Computed values

| compound | symmetry | case | lab value | method | result |
|---|---|---|---|---|---|
| Hf1 O5 W1 | No. 26 | - | - | PBEsol | density 5.478 g cm⁻³; mean nearest-neighbour (NN) spacing 1.869 Å; cell parameter a 3.763 Å; b-axis length 6.219 Å; unit-cell edge length c 11.46 Å; mean Hf-site bond distance (CN = 5) 2.020 Å |
| Co1 Ir3 Sb4 Zr4 | No. 215 | - | - | PBEsol | density 10.21 g cm⁻³; mean nearest-neighbour (NN) spacing 2.664 Å; cell parameter a 6.231 Å; mean Zr-site bond distance (CN = 10) 2.949 Å |
| As1 In2 P1 | No. 156 | - | - | PBEsol | density 5.196 g cm⁻³; mean nearest-neighbour (NN) spacing 2.578 Å; cell parameter a 4.231 Å; unit-cell edge length c 20.75 Å; mean In-site bond distance (CN = 4) 2.592 Å |
| Cr1 Hf1 N4 Zr2 | No. 12 | - | - | r²SCAN | density 8.679 g cm⁻³; mean nearest-neighbour (NN) spacing 2.186 Å; cell parameter a 10.57 Å; b-axis length 3.162 Å; unit-cell edge length c 5.445 Å; angle β between the conventional lattice vectors a and c 99.62 degrees |
| BeAl2CSi | P3m1 | at 3 GPa | - | r²SCAN | density 2.417 g cm⁻³; mean nearest-neighbour (NN) spacing 2.006 Å; mean Be-site bond distance (CN = 9) 2.684 Å |
| Cr1 Li1 O4 P1 | No. 82 | - | - | PBEsol | density 3.103 g cm⁻³; mean nearest-neighbour (NN) spacing 1.684 Å; cell parameter a 5.120 Å; unit-cell edge length c 6.283 Å; mean Cr-site bond distance (CN = 4) 2.020 Å |
| Zn4SSe2Te | P3m1 | - | - | PBE | density 4.973 g cm⁻³; mean nearest-neighbour (NN) spacing 2.463 Å; cell parameter a 4.082 Å; unit-cell edge length c 13.40 Å; mean Zn-site bond distance (CN = 4) 2.507 Å |
| Zn2AsI | P3m1 | - | - | PBEsol | density 5.953 g cm⁻³; mean nearest-neighbour (NN) spacing 2.568 Å; cell parameter a 3.949 Å; unit-cell edge length c 6.871 Å; mean distance between the Zn site and its first-shell neighbors 2.692 Å |
| N3 Sc2 Y1 | No. 139 | - | - | LDA | density 5.078 g cm⁻³; mean nearest-neighbour (NN) spacing 2.198 Å; cell parameter a 3.248 Å; unit-cell edge length c 13.69 Å; mean Y-site bond distance (CN = 6) 2.317 Å |
| Ga1 In1 Se2 | No. 130 | - | - | rev-vdW-DF2 | density 5.488 g cm⁻³; mean nearest-neighbour (NN) spacing 2.604 Å; cell parameter a 8.184 Å; unit-cell edge length c 6.189 Å; shortest distance between gallium and a neighbouring atom 2.445 Å |
| Al2 Ga1 N4 Sc1 | No. 156 | - | - | PBE | density 3.922 g cm⁻³; mean nearest-neighbour (NN) spacing 1.943 Å; cell parameter a 3.243 Å; unit-cell edge length c 10.45 Å; mean Sc-site bond distance (CN = 4) 2.056 Å |
| Co3 Pt2 Re3 | No. 38 | - | - | PBEsol | density 17.70 g cm⁻³; mean nearest-neighbour (NN) spacing 2.568 Å; cell parameter a 4.217 Å; b-axis length 5.394 Å; unit-cell edge length c 9.284 Å; mean Co-site bond distance (CN = 12) 2.639 Å |
| Al1 As2 B1 | No. 164 | - | - | PBE+D3(BJ) | density 4.474 g cm⁻³; mean nearest-neighbour (NN) spacing 2.171 Å; cell parameter a 3.405 Å; mean As-site bond distance (CN = 3) 2.257 Å |
| Ca8 O10 Sn1 Zn1 | No. 166 | - | - | PBE | density 3.948 g cm⁻³; mean nearest-neighbour (NN) spacing 2.392 Å; cell parameter a 3.406 Å; unit-cell edge length c 83.50 Å; mean Sn-site bond distance (CN = 6) 2.573 Å |
| Al3 Lu1 O9 Sc2 | No. 65 | - | - | PBE | density 5.511 g cm⁻³; mean nearest-neighbour (NN) spacing 1.927 Å; cell parameter a 5.176 Å; b-axis length 15.61 Å; unit-cell edge length c 3.654 Å; mean Lu-site bond distance (CN = 20) 2.835 Å |
| Mo1 S4 Ti1 | No. 164 | - | - | PBE+D3(BJ) | density 4.245 g cm⁻³; mean nearest-neighbour (NN) spacing 2.409 Å; cell parameter a 3.218 Å; unit-cell edge length c 23.73 Å; mean Ti-site bond distance (CN = 6) 2.405 Å |
| Ag1 As1 O3 | No. 160 | - | - | r²SCAN | density 5.353 g cm⁻³; mean nearest-neighbour (NN) spacing 1.810 Å; cell parameter a 5.683 Å; mean As-site bond distance (CN = 3) 1.652 Å |
| As1 Bi1 Ge2 Te5 | No. 156 | P3m1 ordering, 10% unlike pairs | - | rev-vdW-DF2 | density 6.761 g cm⁻³; mean nearest-neighbour (NN) spacing 2.948 Å; cell parameter a 4.238 Å; unit-cell edge length c 33.70 Å |
| GaB3N3Sb | Pmm2 | - | - | PBE+D3(BJ) | density 3.030 g cm⁻³; mean nearest-neighbour (NN) spacing 1.563 Å; cell parameter a 2.625 Å; b-axis length 6.646 Å; unit-cell edge length c 8.353 Å; mean distance between the Ga site and its first-shell neighbors 2.001 Å |
| O3 Ti1 Y1 | No. 221 | - | - | PBEsol | density 5.411 g cm⁻³; mean nearest-neighbour (NN) spacing 2.080 Å; cell parameter a 3.842 Å; mean Ti-site bond distance (CN = 6) 1.921 Å |
| CoAl2Cu | P-6m2 | - | - | PBE | density 5.614 g cm⁻³; mean nearest-neighbour (NN) spacing 2.504 Å; cell parameter a 2.743 Å; unit-cell edge length c 8.010 Å; mean Al-site bond distance (CN = 12) 2.648 Å |
| P1 Te3 Y4 | No. 221 | - | - | PBE | density 5.767 g cm⁻³; mean nearest-neighbour (NN) spacing 3.025 Å; cell parameter a 6.051 Å; mean Te-site bond distance (CN = 6) 3.025 Å |
| Al3 Co1 Nb1 Ti1 | No. 38 | - | - | PBEsol | density 5.315 g cm⁻³; mean nearest-neighbour (NN) spacing 2.652 Å; cell parameter a 3.933 Å; b-axis length 3.800 Å; unit-cell edge length c 11.74 Å; mean Nb-site bond distance (CN = 12) 2.781 Å |
| rock-salt InAs | Fm-3m | - | InAs (F-43m): density 5.66 g/cm³ (300 K) | PBEsol | density 6.974 g cm⁻³; mean nearest-neighbour (NN) spacing 2.827 Å; cell parameter a 5.654 Å; mean As-site bond distance (CN = 6) 2.827 Å |